DFT results

At the r2SCANh level, FeIrO4 (space group Cmmm) shows a formation energy of -1.23 eV/atom.

At the DFT-r2SCAN level, triclinic B2Mg2O5 shows a formation energy of -2.86 eV/atom.

According to DFT-r2SCAN, Ga8Pd16RuZr7 (space group Fm-3m) has a formation energy of -0.66 eV/atom.

According to r2SCAN+rVV10, Cd8Hg7PtS8Te8 (space group P1) (nonmagnetic calculation) has a formation energy of -0.36 eV/atom.

According to DFT-r2SCAN, O12Ru2Y5 (space group C2/m) has a formation energy of -3.01 eV/atom.

At the DFT (LDA) level, HfNZr2 (space group Cmc2_1) shows a formation energy of -1.11 eV/atom.

At the DFT-HSE06 level, CaO48V16Zn15 (space group P1) shows a formation energy of -2.19 eV/atom.

According to r2SCAN+rVV10, K5ScO4 (space group Pmmn) has a formation energy of -1.97 eV/atom.